Simulation summary

NbZrTa2Si2 (Fmm2)
functional: PET-MAD-S 1.6 (machine-learned potential)
arithmetic mean of the Voigt and Reuss shear moduli: 101.6 GPa
Hill Young's modulus E_H: 251.7 GPa
Voigt-Reuss-Hill Poisson ratio ν_VRH: 0.238
v_L (polycrystal): 5.460 km s⁻¹
isotropic aggregate V_S: 3.201 km s⁻¹
θ_D from the mean sound velocity: 412.5 K

Au2ZnGeS3Te (Cm, no. 8)
functional: r2SCAN+SOC
electronic DOS in a window of about ±0.2 eV centered on the Fermi energy: 0.057 states/eV per atom

HfFeGa5 (P4/mmm, no. 123)
functional: HSE06
atomic volume: 15.8 Å^3/atom

MgHg7SSe7 (P3m1, no. 156)
functional: PBEsol
formation energy per atom: -0.32 eV atom⁻¹